Simulation summary

With DD-PBE0 on HSE06 geometries, we obtain for the Ti–Si complex (Ti_Zr–Si_Zr) in monoclinic ZrO2 in P2_1/c, #14 (charge +1, spin 1/2, about C1 symmetry, nucleus: Zr with 7 O at 2.04 to 2.27 Å, 2.24 Å from the atom with the most spin) (remark: a lower, rearranged state exists; the isotropic part is numerically unsure by about 3 MHz; the isotropic part lacks core polarization) an isotropic ⁹¹Zr hyperfine coupling a of 5.32 MHz.